First-principles data

compound  space group  functional  computed gap between occupied and unoccupied bands at the sampled k-points (may overestimate the band gap, reported as 0 below 0.1 eV) [eV]
cubic TaNiSr<sub>2</sub>O<sub>6</sub>  Fm-3m, no. 225  PBE+U  0.00